Within GGA-PBEsol, the (111) surface of IrSi2 [Fm-3m] (16.4 Å film) is found to have a DOS near EF (about ±0.2 eV) of 0.424 states/eV per atom.
The (001) surface of MnP [Pnma] (5.8 Å film) was studied in r²SCAN (remark: doubtful), where its DOS near EF (about ±0.2 eV) equals 1.210 states/eV per atom.
Within WC, the (0 0 1) face of HfZr2N3 [I4/mmm] (6.9 Å thick film) is found to have a DOS near EF (about ±0.2 eV) of 0.328 states/eV per atom.
Within GGA-PBE, Al4PBi2Sb [P3m1] is found to have a DOS near EF (about ±0.2 eV) of 0.052 states/eV per atom.
Within GGA-PBEsol, the (1 0 0) face of W2MoSi6 [C2/m] (11.8 Å thick film) is found to have a DOS near EF (about ±0.2 eV) of 0.348 states/eV per atom.
Within GGA-PBEsol, the (10-10) face of NiCu2Al3 [P-3m1] (10.7 Å thick film) is found to have a DOS near EF (about ±0.2 eV) of 0.294 states/eV per atom.
Within r²SCAN, the (101) surface of SrRh2Ge2 [I4/mmm] (11.8 Å film) is found to have a DOS near EF (about ±0.2 eV) of 0.582 states/eV per atom.
Within r²SCAN, a (11-20) film of YGa2 (about 13 Å thick) is found to have a DOS near EF (about ±0.2 eV) of 0.537 states/eV per atom.
Within GGA-PBE, the (11-20) face of ordered Hf0.5Zr0.5N [P-6m2] (9.5 Å thick film) is found to have a DOS near EF (about ±0.2 eV) of 0.510 states/eV per atom.
The (1 0 0) face of La3Pb7 [Cmmm] (9.5 Å thick film) was studied in GGA-PBEsol (remark: doubtful), where its DOS near EF (about ±0.2 eV) equals 0.621 states/eV per atom.
Within GGA-PBE, the (1 0 0) face of BaFe2PAs [I4mm] (5.8 Å thick film) (remark: doubtful) is found to have a DOS near EF (about ±0.2 eV) of 1.235 states/eV per atom.
The (111) surface of Au [Im-3m] (13.1 Å film) was studied in PBE+D3, where its DOS near EF (about ±0.2 eV) equals 0.264 states/eV per atom.
Within AM05, the (0 1 0) face of PtPdGe2 [Pmc21] (12.3 Å thick film) is found to have a DOS near EF (about ±0.2 eV) of 0.470 states/eV per atom.
Within GGA-PBEsol, the (1 1 0) face of TiCo [Pm-3m] (8.3 Å thick film) (remark: doubtful) is found to have a DOS near EF (about ±0.2 eV) of 0.894 states/eV per atom and a highest spin moment of any atom of 0.001 μB.
Within GGA-PBE, the (11-20) surface of Si2CGe [R3m] (5.1 Å film) is found to have a DOS near EF (about ±0.2 eV) of 0.332 states/eV per atom.
Within r²SCAN, the (10-10) face of delafossite PdCoO2 (4.1 Å thick film) is found to have a DOS near EF (about ±0.2 eV) of 0.838 states/eV per atom.
Within r²SCAN, the (001) surface of Cu2Sb-type MnAlGe [P4/nmm] (5.8 Å film) is found to have a DOS near EF (about ±0.2 eV) of 0.469 states/eV per atom, a spin polarization near the Fermi level of -19.83 % and a highest spin moment of any atom of 3.374 μB.
Within GGA-PBE, the (0 1 0) face of VPtNi [Imm2] (5.5 Å thick film) is found to have a DOS near EF (about ±0.2 eV) of 1.732 states/eV per atom.
The (1 0 1) face of RhPb2 [I4/mcm] (4.5 Å thick film) was studied in GGA-PBEsol, where its DOS near EF (about ±0.2 eV) equals 0.843 states/eV per atom.
The (11-20) surface of NiCuAl [P3m1] (6.7 Å film) was studied in GGA-PBEsol, where its DOS near EF (about ±0.2 eV) equals 0.808 states/eV per atom.
Within RPBE, the (0 1 0) face of CoFe [Cmmm] (12.1 Å thick film) is found to have a DOS near EF (about ±0.2 eV) of 0.859 states/eV per atom, a spin polarization near the Fermi level of -63.12 % and a highest spin moment of any atom of 2.892 μB.
The (11-20) face of CrZnTe2 [R-3m] (7.9 Å thick film) was studied in GGA-PBEsol (remark: not the ground state), where its DOS near EF (about ±0.2 eV) equals 0.431 states/eV per atom, its spin polarization near the Fermi level equals 42.12 % and its highest spin moment of any atom equals 3.530 μB.
Within r²SCAN, the (1 1 0) face of Heusler LiPd2Ge [Fm-3m] (10.6 Å thick film) is found to have a DOS near EF (about ±0.2 eV) of 0.423 states/eV per atom.
Within AM05, the (11-20) face of CoAgAl4 [R-3m] (4.1 Å thick film) (remark: doubtful) is found to have a DOS near EF (about ±0.2 eV) of 0.500 states/eV per atom.
A (010) film of FeSb2 (about 10 Å thick) was studied in GGA-PBE, where its DOS near EF (about ±0.2 eV) equals 0.787 states/eV per atom, its spin polarization near the Fermi level equals -34.41 % and its highest spin moment of any atom equals 2.009 μB.
The (11-20) face of ZrWC [P3m1] (6.2 Å thick film) was studied in GGA-PBEsol, where its DOS near EF (about ±0.2 eV) equals 0.640 states/eV per atom.
The (1 0 0) face of ordered Pt2Ge0.5Si0.5 [C2/m] (6.6 Å thick film) was studied in GGA-PBEsol (remark: doubtful), where its DOS near EF (about ±0.2 eV) equals 0.217 states/eV per atom.
A sheet of ZrTiSe4 [P2/m] (1 layer) was studied in r2SCAN+SOC (remark: doubtful), where its DOS near EF (about ±0.2 eV) equals 0.103 states/eV per atom.
The (110) surface of Li2PtSb [F-43m] (18.0 Å film) was studied in GGA-PBE, where its DOS near EF (about ±0.2 eV) equals 0.325 states/eV per atom.
Within GGA-PBEsol, the (100) surface of TiNbP2 [Imm2] (8.3 Å film) is found to have a DOS near EF (about ±0.2 eV) of 0.928 states/eV per atom.
Within LDA, the (0 1 0) face of Ti4CN3 [C2/m] (4.5 Å thick film) (remark: doubtful) is found to have a DOS near EF (about ±0.2 eV) of 0.405 states/eV per atom.
Within LDA, the (100) surface of ZrTiN [Pmn21] (4.8 Å film) is found to have a DOS near EF (about ±0.2 eV) of 1.003 states/eV per atom.